formula  symmetry  method  result
tetragonal Rb2K5O2I3  I4/mmm  r2SCAN+rVV10  mean Rb Bader volume 30.1 Å^3; mean K Bader volume 21.7 Å^3; mean O Bader volume 21.5 Å^3; mean I Bader volume 59.2 Å^3
monoclinic Cs3Sn2(SO4)2Cl3  C2/m  r2SCAN shifted to the HSE06 gap  n∞ 1.72; optical permittivity ε_opt 2.97; refractive index n (λ = 589 nm) 1.76; long-wavelength birefringence 0.037; birefringence at 589 nm 0.050; Vd 27